cubic HoMg(110)/orthorhombic Sb2S3(101) contact, lattice match 2 / r2SCAN+rVV10 with HSE06 band edges (remark: this method failed a lab check: a barrier's change between two metals on one substrate; 4f levels left out) / electron barrier: 1.03 eV / hole barrier: 0.759 eV
I41md NbP(103) on Fdd2 Au2O3(100) / r2SCAN+rVV10 with HSE06 band edges (remark: this method failed a lab check: a barrier's change between two metals on one substrate) / electron barrier: 0.727 eV / hole barrier: 1.77 eV
cubic LaPt2(111)/cubic MgSe2(100) contact / r2SCAN+rVV10 with HSE06 band edges (remark: this method failed a lab check: a barrier's change between two metals on one substrate) / electron barrier: 0.727 eV / hole barrier: 1.94 eV
tetragonal Ta2Si(211)/cubic ZnTe(100) contact / r2SCAN+rVV10 with HSE06 band edges (remark: this method failed a lab check: a barrier's change between two metals on one substrate) / electron barrier: 1.63 eV / hole barrier: 0.403 eV
cubic RuAl(100)/rhombohedral BaTiO3(11-20) contact / r2SCAN+rVV10 with HSE06 band edges (remark: this method failed a lab check: a barrier's change between two metals on one substrate) / electron barrier: 0.314 eV / hole barrier: 3.35 eV
cubic HfN(100)/cubic Rb2TeCl6(100) contact / r2SCAN+rVV10 with HSE06 band edges (remark: this method failed a lab check: a barrier's change between two metals on one substrate) / electron barrier: 1.36 eV / hole barrier: 1.72 eV
tetragonal MoSi2(001)/cubic KZnF3(100) contact / r2SCAN+rVV10 with HSE06 band edges (remark: this method failed a lab check: a barrier's change between two metals on one substrate) / electron barrier: 2.43 eV / hole barrier: 3.95 eV
cubic Au(110)/rhombohedral NaHF2(01-12) contact / r2SCAN+rVV10 with HSE06 band edges (remark: this method failed a lab check: a barrier's change between two metals on one substrate) / electron barrier: 3.99 eV / hole barrier: 5.42 eV
cubic Al(111)/rhombohedral RbNdS2(0001) contact / r2SCAN+rVV10 with HSE06 band edges (remark: this method failed a lab check: a barrier's change between two metals on one substrate; 4f levels left out) / electron barrier: 2.78 eV / hole barrier: 0.300 eV
monolayer GaSe on Bi(01-12) / r2SCAN+rVV10 with HSE06 band edges (remark: this method failed a lab check: a barrier's change between two contacts, against spectra) / electron barrier: 0.818 eV / hole barrier: 2.17 eV
Pd(111)/TiO2(001) (anatase type) / r2SCAN+rVV10 with HSE06 band edges / electron barrier: 0.665 eV [lab value: Pd on TiO2: Schottky barrier for electrons 0.67 eV (initial value in air, before hydrogen exposure)]
Cu(001)/X2 oxyorthosilicate-type Y2SiO5(−111) / r2SCAN+rVV10 with HSE06 band edges / electron barrier: 2.67 eV
rhombohedral Ni3Se2(01-12)/orthorhombic PbBi2S4(001) contact / r2SCAN+rVV10 with HSE06 band edges (remark: this method failed a lab check: a barrier's change between two metals on one substrate) / electron barrier: 0.109 eV / hole barrier: 1.17 eV
cubic Nb3Ge(110)/orthorhombic CaTiO3(100) contact / r2SCAN+rVV10 with HSE06 band edges (remark: this method failed a lab check: a barrier's change between two metals on one substrate) / electron barrier: 0.183 eV / hole barrier: 3.74 eV
monolayer PdSe2 on ZrC(100) / r2SCAN+rVV10 with HSE06 band edges (remark: the sheet didn't stay whole; this method failed a lab check: a barrier's change between two contacts, against spectra) / electron barrier: 0.956 eV / hole barrier: 1.29 eV
rhombohedral SrSn2As2(0001)/orthorhombic Cu3PSe4(010) contact / r2SCAN+rVV10 with HSE06 band edges (remark: this method failed a lab check: a barrier's change between two metals on one substrate) / electron barrier: 0.159 eV / hole barrier: 0.913 eV
Fm-3m Al(100) on Pnma CaH2(011), fit 3 / r2SCAN+rVV10 with HSE06 band edges (remark: this method failed a lab check: a barrier's change between two metals on one substrate) / electron barrier: 1.33 eV / hole barrier: 2.80 eV
hexagonal C(0001)/cubic SnF3(100) contact / r2SCAN+rVV10 with HSE06 band edges (remark: this method failed a lab check: a barrier's change between two metals on one substrate) / electron barrier: 0.404 eV / hole barrier: 3.57 eV
Re–ZnTe(110) interface / r2SCAN with HSE06 band edges (remark: this method failed a lab check: a barrier's change between two contacts on one III–V crystal; this method failed a lab check: a barrier's change between two nitrides or other such compounds on Si or Ge) / electron barrier: 1.26 eV / hole barrier: 0.699 eV
monolayer ZrNCl on Ir(111) / r2SCAN+rVV10 with HSE06 band edges (remark: this method failed a lab check: a barrier's change between two contacts, against spectra) / electron barrier: 0.534 eV / hole barrier: 2.35 eV
Ru–BeTe(110) interface / r2SCAN with HSE06 band edges (remark: this method failed a lab check: a barrier's change between two contacts on one III–V crystal; this method failed a lab check: a barrier's change between two nitrides or other such compounds on Si or Ge) / electron barrier: 1.43 eV / hole barrier: 0.979 eV
NbC–BP(001) interface / r2SCAN with HSE06 band edges (remark: this method failed a lab check: a barrier's change between two contacts on one III–V crystal; this method failed a lab check: a barrier's change between two nitrides or other such compounds on Si or Ge) / electron barrier: 1.44 eV / hole barrier: 0.507 eV
cubic TmTl(100)/tetragonal CuInS2(110) contact / r2SCAN+rVV10 with HSE06 band edges (remark: this method failed a lab check: a barrier's change between two metals on one substrate; 4f levels left out) / electron barrier: 0.0488 eV / hole barrier: 1.14 eV
hexagonal HfB2(11-20)/SiO2(110) (I-42d) contact / r2SCAN+rVV10 with HSE06 band edges (remark: this method failed a lab check: a barrier's change between two metals on one substrate) / electron barrier: 3.04 eV / hole barrier: 4.79 eV